Simulation summary

We ran DFT (r2SCAN) on the (10$\bar{1}$0) surface of tungsten molybdenum carbide (WMoC$_{2}$) (space group #187) and found that its surface energy is 3.72 J m-2.

We ran DFT (r2SCAN) on Nd2BiHfO4 (space group P4/mmm) and found that its shear modulus μ is 53 GPa and its Young's modulus of elasticity is 137 GPa.

We ran r2SCAN with the coupling to phonons on tantalum technetium germanide (Ta$_{2}$Tc$_{5}$Ge$_{2}$) (space group #156) and found that its r2SCAN Sommerfeld coefficient is 5.92 mJ/(mol K²).

We ran r2SCANh on As3 Li1 Si2 (space group #36) and found that its formation enthalpy is -0.28 eV atom⁻¹.